Q: What does r2SCAN on HSE06 geometries give for the silicon-hafnium pair (Si_Al–Hf_Al) in theta-alumina (charge +1, spin 1/2, on the Al site with 4 O at a mean 1.77 Å and the Al site with 6 O at a mean 1.93 Å, about Cs symmetry, nucleus: O with 2 Al at 1.76 to 1.81 Å and 1 Hf at 2.04 Å, 2.04 Å from the atom with the most spin, mean of 2 alike) (remark: this charge is never the stable one; in a test radical the isotropic part was over 25% off the all-electron value)?
A: The isotropic part of the ¹⁷O hyperfine tensor is -35.5 MHz and the anisotropic ¹⁷O hyperfine coupling constant b (A∥ = a + 2b) is -8.34 MHz.

Q: What does r2SCAN on HSE06 geometries give for the zirconium-sulfur pair (Zr_Hf–S_O) in monoclinic hafnium oxide (charge +1, spin 1/2, on the O site with 3 Hf at a mean 2.08 Å, about C1 symmetry, nucleus: O with 3 Hf at 2.08 to 2.14 Å, 2.58 Å from the atom with the most spin) (remark: this charge is never the stable one; in a test radical the isotropic part was over 25% off the all-electron value)?
A: The isotropic part of the ¹⁷O hyperfine tensor is -7.00 MHz and the anisotropic ¹⁷O hyperfine coupling constant b (A∥ = a + 2b) is -5.20 MHz.